Calculated properties

At the r²SCAN level, Ta6W5Rh [Immm, #71] shows a lightness (L*) of 80, a CIELAB a* of 1, a color parameter b* of 5 and a chroma (C*_ab) of 5.

According to r2SCAN+rVV10, La6P2TeS3 [C2/m, #12] has an average net Bader charge per La atom of 1.61 e, an average net Bader charge per P atom of -1.86 e, an average net Bader charge per Te atom of -1.35 e and an average net Bader charge per S atom of -1.52 e.

At the r²SCAN level, Na2HgZnF8 [P-1, #2] shows a VB1–VB2 splitting in the spin channel of the VBM of 0.63 eV.

According to r²SCAN, Y4Al2O [I4/mmm] (remark: metallic, and in good metals electrons carry most of the heat) has a κ_e at 300 K (Wiedemann–Franz, PBEsol) of 8.3 W/m·K, a Pugh ratio (K/G) of 1.72, a longitudinal speed of sound of 5.49 km/s, a transverse wave speed c_T of 3.14 km/s, a mean sound velocity v_m of 3.49 km/s, a T_D of 360 K and a glass limit of κ_lat of 0.78 W/m·K.

At the r²SCAN level, the 193Ir Mössbauer spectrum of TaNb12Ir3 [Pmmm] shows an average isomer shift relative to Ir metal of 1.61 mm/s.

According to r²SCAN, YbZr2H7 [I4mm, #107] has a real permittivity ε′ at 633 nm of 0.20 and an imaginary part of the relative permittivity at 633 nm of 11.

According to r²SCAN, Ag2In6Sn [C2/m, #12] has a reflectivity at 450 nm of 78 %, a reflectivity at 550 nm of 79 %, a reflectivity at 633 nm of 80 % and a reflectivity at 650 nm of 80 %.

At the HSE06 level, SrBi2PdO6 [R3, #146] shows a calculated direct gap E_g^dir of 2.28 eV, a calculated band-gap energy (incl. SOC) of 2.14 eV and a calculated minimum direct band gap with spin-orbit coupling of 2.19 eV.

According to HSE06, Sr2YbMoO6 [P21/c, #14] has a calculated direct gap E_g^dir of 1.32 eV.

At the r²SCAN level, CaAu2Al4Si [P4/nmm, #129] (remark: metallic, and in good metals electrons carry most of the heat) shows a Pugh ratio (K/G) of 2.03, a longitudinal speed of sound of 5.14 km/s, a transverse wave speed c_T of 2.80 km/s, a mean sound velocity v_m of 3.13 km/s, a T_D of 350 K and a glass limit of κ_lat of 0.85 W/m·K.

According to r2SCAN+rVV10, Na2HgIn2I6 [P-1, #2] has a convex hull distance ΔE_hull of 68 meV/atom, a cohesive energy E_c of 2.34 eV atom⁻¹, a crystallographic density D_x of 4.15 g/cc and a heat of formation with spin-orbit effects included of -0.780 eV atom⁻¹.

According to r2SCAN+rVV10, AgScUSe4 [Imma, #74] has a NN Ag–Se separation of 2.63 Å, a NN Sc–Se separation of 2.71 Å and a NN U–Se separation of 2.82 Å.

At the r²SCAN level, Pd5Zn [Cmmm, #65] shows a compression modulus of 177 GPa.

According to HSE06, Y3Ge6N11 [P4bm, #100] has a calculated direct gap E_g^dir of 4.17 eV and a calculated band-gap energy (incl. SOC) of 4.04 eV.

At the HSE06 level, C10H11N3O2S [Cc, #9] shows a calculated VBM–CBM gap of 4.22 eV.

According to r2SCAN+rVV10, Sr6Pd2Cu [C2/m] has a daylight transmittance of a 10 nm film of 57 %, an energy width ΔE of the hyperbolic window of 0.00 eV and an interband ε_2 averaged over 800–2500 nm of 25.

At the r²SCAN level, half-Heusler DyPtBi shows a solar-weighted absorptance of an optically thick sample of 54 %, a daylight transmittance of a 10 nm film of 19 % and an interband ε_2 averaged over 800–2500 nm of 11.

According to r²SCAN, barentsite (Na7Al(CO3)2(HCO3)2F4) has a m_e* at 24° from b of 0.57 m₀, a m_e* at 16° from [10−1] of 0.62 m₀ and a m_e* at 22° from [1−11] of 0.64 m₀.

According to r2SCAN+rVV10, caoxite (CaC2O4·3H2O) has a V_zz at the Ca nucleus of -0.89 ×10²¹ V/m², a η_Q(Ca) of 0.30, a Ca NQCC (absolute value) of 0.876 MHz and a max. NQR freq. (Ca) of 0.186 MHz.

At the r2SCAN shifted to the HSE06 gap level, Rb2U3RuO12 [R-3m, #166] shows a real part of the refractive index at 589 nm with the electric field perpendicular to c of 2.26 and a real part of the refractive index for E ∥ c at 589 nm of 2.43.

According to r²SCAN, Fr2PbO3 [Cmcm] has a calculated direct gap E_g^dir of 1.82 eV, a calculated band-gap energy (incl. SOC) of 1.82 eV and a calculated minimum direct band gap with spin-orbit coupling of 1.82 eV.

At the r2SCAN shifted to the HSE06 gap level, ScTiRuO6 [P-31c, #163] shows a zero-frequency electronic refractive index of 2.50, a high-frequency relative permittivity of 6.27, a refractive index at 589 nm of 2.74, an optical birefringence (λ → ∞) of 0.203, a double refraction for 589 nm light of 0.260 and an optical absorption edge at 1 μm⁻¹ (direct transitions only) of 2.54 eV.

At the r²SCAN level, TiTa2Rh [P4mm, #99] shows a real permittivity ε′ at 633 nm of -7.9 and an imaginary part of the relative permittivity at 633 nm of 24.

According to r²SCAN, CaAg4In2 [R-3m, #166] has an average atomic basin volume of calcium from Bader analysis of 15.4 Å³, an average atomic basin volume of silver from Bader analysis of 20.9 Å³ and an average atomic basin volume of indium from Bader analysis of 27.0 Å³.